Zr$_2$P$_3$NO$_{13}$ (space group Cc) by r2SCAN -> shear modulus G 46 GPa, Young's modulus 121 GPa
Cr$_2$Pd$_2$Pt (space group I4/mmm) by r2SCAN -> shear modulus G 88 GPa, Young's modulus 225 GPa
Sc$_2$HfSi$_3$O$_{11}$ (space group Pn$\bar{3}$) by r2SCAN -> shear modulus G 117 GPa, Young's modulus 300 GPa
PbCu$_2$O$_2$ (space group C2/c) by r2SCAN -> shear modulus G 20 GPa, Young's modulus 53 GPa
VSe$_5$ (space group C2) by r2SCAN+rVV10 -> shear modulus G 8 GPa, Young's modulus 22 GPa
LiSr$_3$OsO$_6$ (space group R$\bar{3}$c) by r2SCAN -> shear modulus G 57 GPa, Young's modulus 146 GPa
Mn$_2$PdAu (space group I4/mmm) by r2SCAN -> shear modulus G 41 GPa, Young's modulus 111 GPa
LiHg2Ni4AlO8 (space group P2/m) by r2SCAN+U -> shear modulus G 35 GPa, Young's modulus 97 GPa
VMo (space group Pm$\bar{3}$m) by PBEsol -> shear modulus G 75 GPa, Young's modulus 204 GPa
Mo2Mn4Zn5Al2B2 (space group Cmmm) by r2SCAN -> shear modulus G 76 GPa, Young's modulus 189 GPa
CdIn$_4$As$_4$Te (space group I$\bar{4}$) by r2SCAN+rVV10 -> shear modulus G 24 GPa, Young's modulus 62 GPa
Mn$_4$Co$_3$Ni (space group P4/mmm) by r2SCAN -> shear modulus G 86 GPa, Young's modulus 214 GPa